First-principles data

bare Cu(111) surface, band of the skeletal bend at CH bonded to two C (mixed with the skeletal bend at CH bonded to two C and Cu; the 4th highest in wavenumber of 5 such; one mode per cell) at the reacting site after the step aniline → NHPh* + H* (aniline dissociates at a bond to H), 0.9 nm² cell / PBEsol (remark: such values missed their lab check in r2SCAN+rVV10; the product may have lower forms) / band position (harmonic approximation) 599 cm-1
PF$_{2}$ on the mixed aluminum/rhodium-terminated RhAl (110) surface / rev-vdW-DF2 (remark: this method missed its lab check) / formation energy relative to HF(g), PH$_{3}$(g) and H$_{2}$(g) -2.51 eV
adsorbed Sn atom (Sn_ad) on free-standing monolayer 1T-SnS$_{2}$ / r2SCAN+rVV10 (remark: depends on the cell's size; not checked against measurements) / binding energy of the free neutral atom to the sheet (positive if bound) 2.58 eV
Ti at the Ir(111)/α-quartz SiO$_{2}$(0001) coincidence interface with O-terminated SiO$_{2}$, substituting on the most open Ir site, one solute atom per 0.83 nm², matched at 13:4 surface cells, rotated by 13.9°, SiO2 strained by -0.4% and -0.4% / r²SCAN (remark: not checked against measurements; an idealized interface, with no sites tried inside the SiO2; the partner has distorted) / energy of the segregated solute minus that of the solute on a substitutional site in bulk Ir -0.27 eV
Si0.5Ge0.5(100)-(2×1), with one H on each dimer atom, etch step (*Si)Ge(OH)3 + H2O(g) → *SiH + Ge(OH)4(g) (H2O breaking the last Ge-Si back bond; once the site has reacted with 2 H2O), at the Ge that starts bonded to O at 1.78, O at 1.79, O at 1.80 and Si at 2.39 Å, whose 2.39 Å bond breaks, 1.22 nm² cell / r2SCAN+rVV10 (remark: its k-points omit Γ, so the gap may be too wide; may include the relief of strain in an etched pit; one random arrangement of the alloy) / slab HOMO energy vs. vacuum after reaction, with any gas-phase product removed -5.07 eV / slab LUMO energy vs. vacuum after reaction, with any gas-phase product removed -3.26 eV
monoclinic ZnGaInO$_{4}$ (P2/m), N dopant on an O site, Ga and Zn ordered in rows, charge 0, Cs symmetry, atom: the defect's N, with 2 Ga and 1 Zn as neighbours / HSE06 at r2SCAN's lattice / Einstein frequency along the stiffest axis (all other atoms fixed) 641 cm-1
wurtzite AlN (P63mc), O on N's site next to a vacancy of Al, charge -1, spin 1/2, about C1 symmetry, nucleus: N with 4 Al at 1.88 to 1.90 Å, 2.9 Å from the atom with the most spin / HSE06 / ¹⁴N isotropic hyperfine coupling constant 3.32 MHz / dipolar hyperfine coupling T of ¹⁴N (A∥ = A$_{iso}$ + 2T) 1.76 MHz / ¹⁴N quadrupole coupling constant e²qQ/h -0.05 MHz / net spin within the atom's Voronoi cell 0.029 electrons / N$_{s}$↑ − N$_{s}$↓ in the atom's PAW sphere 0.002 electrons / PAW-sphere p spin population of the atom 0.021 electrons
gas-phase abstraction pathway from ZrF$_{4}$ + SiH$_{3}$ to ZrF$_{3}$ + SiH$_{3}$F / ωB97X-D3(BJ) / Hirshfeld charge of Zr in the first product 0.85 e / r(Si–F) for the bond formed in the second product 1.61 Å / Si-F Mayer BO (bond formed, product 2) 1.06 / q(Si) (Hirshfeld, second product) 0.43 e
low quartz (SiO$_{2}$), Cu dopant on a Si site, charge -2, spin 1/2, about C2 symmetry / HSE06 / total copper spin population 0.82 electrons / total oxygen spin population 0.17 electrons / total silicon spin population 0.01 electrons
isolated neutral Fe–Br diatomic system, lowest electronic state found, relative to the separate atoms / scalar-relativistic PBE0 (remark: not checked against measurements) / pair interaction energy at an interatomic distance of 2 Å -2.597 eV
SiO2 on Si(001) (model 3), O atom (bonded to 1 H at 0.96 Å and 1 Si at 1.61 Å with an angle of 121°; 5.3 Å into the amorphous SiO2 from the interface) in a stack / HSE06 ΔSCF (remark: atoms' shifts narrowly missed their lab check; one small model of the interface) / O 1s binding energy shift relative to the average inside the amorphous SiO$_{2}$ -0.19 eV
bcc Mo(110) / 7 atomic planes of Ta-terminated WC-type TaN(0001) / bcc Mo(110) junction, listed from the bottom up, matched at 15:14:15 surface cells, strained by up to 0.9%, close-packed rows parallel / r²SCAN (remark: an idealized interface) / lower Mo/TaN interfacial interlayer spacing 2.37 Å / closest Mo-N approach between the lower Mo and the TaN 3.86 Å / closest Mo-Ta approach between the lower Mo and the TaN 2.72 Å